Simulation summary

We ran r²SCAN+rVV10 on melt-quenched amorphous In0.05Ge0.09As0.05Se0.81 (remark: a learned potential made the glass; this method failed its lab check; its conductivities tend to be low) and found that its Allen-Feldman thermal conductivity at 600 K is 0.137 W/m·K. We ran r²SCAN+rVV10 on melt-quenched amorphous In0.34Mg0.3Zn0.25Ga0.11O1.225 (remark: a learned potential made the glass; this method failed its lab check; its conductivities tend to be low) and found that its Allen-Feldman thermal conductivity at 100 K is 0.438 W/m·K, its Allen-Feldman thermal conductivity at 150 K is 0.589 W/m·K, its Allen-Feldman thermal conductivity at 200 K is 0.695 W/m·K, its Allen-Feldman thermal conductivity at 250 K is 0.768 W/m·K, its Allen-Feldman thermal conductivity at 400 K is 0.877 W/m·K and its Allen-Feldman thermal conductivity at 500 K is 0.909 W/m·K.